gaseous LuI, name: lutetium monoiodide by ωB97M-V//ωB97X-D3(BJ) (remark: more diffuse functions might bind the anion more) => change in the anion's energy on relaxing from the neutral's geometry -0.09 eV
gaseous IrO2H2, name: dihydridodioxoiridium by ωB97M-V//ωB97X-D3(BJ) (remark: a ground state's spin is unsure; spin-contaminated) => change in the anion's energy on relaxing from the neutral's geometry -0.45 eV
gaseous MoCl5(NHMe), name: pentachloro(methylamido)molybdenum by ωB97M-V//ωB97X-D3(BJ) => change in the anion's energy on relaxing from the neutral's geometry -0.29 eV
gaseous MnBr2, name: manganese dibromide by ωB97M-V//ωB97X-D3(BJ) => change in the anion's energy on relaxing from the neutral's geometry -0.02 eV
gaseous RuClBr3, name: tribromochlororuthenium by ωB97M-V//ωB97X-D3(BJ) (remark: a ground state's spin is unsure) => change in the anion's energy on relaxing from the neutral's geometry -0.96 eV
gaseous Ir(NH2), name: amidoiridium by ωB97M-V//ωB97X-D3(BJ) => change in the anion's energy on relaxing from the neutral's geometry -0.12 eV